formula  symmetry  case  method  remark  result
monoclinic Hg3ZnSe2TeS  Pm, No. 6  (001)-plane biaxial strain: -2%  Stillinger-Weber (force field)  -  elastic strain energy 6.594 meV per atom; average in-plane stress (tensile positive) -1.992 GPa
rhombohedral Al2AsSb  R3m, No. 160  +2% strain along [11-20], no Poisson relaxation  DFT (r2SCAN)  -  elastic strain energy 3.722 meV per atom; σ_uniaxial (tensile > 0) 2.255 GPa
orthorhombic Li2HgGeO4  C2221, No. 20  +1.5% [010] uniaxial strain  SevenNet-0+D3(BJ) (machine-learned potential)  -  elastic strain energy 0.697 meV per atom; σ_uniaxial (tensile > 0) 1.186 GPa
HfSnS2Se2  -  sheet, -1% uniaxial strain in its plane, at right angles to a shortest lattice vector  PET-OMAD-S (machine-learned potential)  -  elastic strain energy 0.630 meV per atom; uniaxial stress (tension positive) -0.528 N/m
rhombohedral Al2InGaO6  R3, No. 146  (0001)-plane biaxial strain: +2%  SevenNet-0 (machine-learned potential)  -  elastic strain energy 10.27 meV per atom; average in-plane stress (tensile positive) 8.070 GPa
monoclinic Ge4STe3  Pm, No. 6  (001)-plane biaxial strain: +2.25%  rev-vdW-DF2  -  elastic strain energy 7.881 meV per atom; average in-plane stress (tensile positive) 1.980 GPa
wurtzite gallium nitride  P63mc, No. 186  under biaxial strain of +2% in the (0001) plane, other dimensions fixed  DFT (r2SCAN)  -  elastic strain energy 13.48 meV per atom; average in-plane stress (tensile positive) 9.055 GPa
orthorhombic AgCd2AlS4  Pmn21, No. 31  (001)-plane biaxial strain: +1%  DFT (PBEsol)  -  elastic strain energy 1.259 meV per atom; average in-plane stress (tensile positive) 0.995 GPa
orthorhombic ferric titanate  Cmc21, No. 36  +3% strain along [100], no Poisson relaxation  rigid-ion Morse (force field)  -  elastic strain energy 9.866 meV per atom; σ_uniaxial (tensile > 0) 9.118 GPa
Zr3Ge3N8  C2  +1% biaxial strain in the (100) plane  SevenNet-l3i5 (machine-learned potential)  -  elastic strain energy 1.336 meV per atom; average in-plane stress (tensile positive) 1.631 GPa
WMoN2  P63/mmc  +3% uniaxial strain along [1-100], other dimensions held  DFT (PBEsol)  doubtful  elastic strain energy 15.99 meV per atom
tetragonal In5As4Sb  I-4m2, No. 119  +0.75% [100]/[001] shear strain  MACE-MPA-0+D3(BJ) (machine-learned potential)  -  elastic strain energy 0.152 meV per atom; σ_shear 0.217 GPa
tetragonal BST50  P4/mmm, No. 123  -1.5% [001] uniaxial strain  PET-OMAD-S (machine-learned potential)  -  elastic strain energy 2.361 meV per atom; σ_uniaxial (tensile > 0) -4.218 GPa
trigonal Mo2S3Se  P3m1, No. 156  +3.6% strain along [11-20], no Poisson relaxation  GFN1-xTB (tight binding)  doubtful: it relaxed to a cell whose proportions differ from the given one's by over 8%  elastic strain energy 9.870 meV per atom; σ_uniaxial (tensile > 0) 4.546 GPa
tetragonal TiMo5  P4/mmm, No. 123  +2% [100] uniaxial strain  DFT (PBE)  -  elastic strain energy 5.555 meV per atom; σ_uniaxial (tensile > 0) 5.982 GPa
beta-silicon carbide  -  (001)-plane biaxial strain: -2%  PBE+D3  -  elastic strain energy 11.90 meV per atom; average in-plane stress (tensile positive) -9.269 GPa